Formula & Space group & Theory & Bulk modulus K [GPa] \\
\hline
tetragonal RhNi4 & I4/mmm & PBEsol & 236 \\
tetragonal RhAu4 & I4/m & PET-OMat-S (machine-learned potential) & 153 \\
cubic Cs2GeBr6 & Fm-3m & PET-OMAD-S+D3(BJ) (machine-learned potential) & 18 \\
rhombohedral Mg3Zn4Se7 & R3m & PBEsol & 56 \\
trigonal Cu3Ru3NbIr & P3m1 & PET-OMat-S (machine-learned potential) & 204 \\
Au4InSb3O8 & R-3m & SevenNet-0 (machine-learned potential) & 77 \\
YSe2 & P-1 & r2SCAN & 63 \\
La4PdPSeS & P2/m & HSE06 & 73 \\
rhombohedral Na2TaBiO6 & R3 & PBEsol & 129 \\
Nb3V2Ru3 & Amm2 & PET-OMat-S (machine-learned potential) & 220 \\
rhombohedral Ag5Sn & R32 & PBEsol & 108 \\
rhombohedral Ta2W5 & R-3m & PBEsol & 289 \\
tetragonal HfNi2Cu & I4/mmm & PBEsol & 185 \\
Th2NSbO & I-4m2 & PBEsol & 105 \\
tetragonal LaRuFeP2 & I-4m2 & MACE-MPA-0 (machine-learned potential) & 114 \\
orthorhombic HfPt3Pd4 & Immm & SevenNet-l3i5 (machine-learned potential) & 207 \\
tetragonal Yb2NbAsO8 & I-4m2 & PBEsol & 149 \\
rhombohedral Sn2La3BiPb2O12 & R3 & MACE-MPA-0+D3(BJ) (machine-learned potential) & 72 \\
tetragonal SrCaB4C4 & I422 & PET-OMat-S (machine-learned potential) & 125 \\
orthorhombic Ce3UB3C5 & Pmm2 & SevenNet-0 (machine-learned potential) & 142 \\
cubic Pb2HfNbO6 & Fm-3m & MACE-MPA-0 (machine-learned potential) & 163 \\
tetragonal TiVN2 & P4/mmm & PBEsol & 320 \\
trigonal CsMoTeO6 & P312 & PBEsol & 48 \\
rhombohedral Cd8SeTe7 & R3m & PET-OMat-S (machine-learned potential) & 35 \\
triclinic Sr4Ni4Sb3AsN2 & P1 & MACE-MPA-0 (machine-learned potential) & 47 \\
rhombohedral SrAu6Si & R-3m & PBEsol & 104 \\
tetragonal LaAuGa2Al4 & P4/mmm & PBEsol & 90 \\
monoclinic Mg2Cd2Te3S & Cm & SOGGA & 43 \\
rhombohedral Au2SnSb & R3m & PBEsol & 89 \\
rhombohedral LaFAt2 & R3m & PET-MAD-S 1.6+D3(BJ) (machine-learned potential) & 27 \\
V3W6Cr2 & C2/m & PBEsol & 280 \\
monoclinic In5As2Sb3 & Cm & SevenNet-l3i5 (machine-learned potential) & 41 \\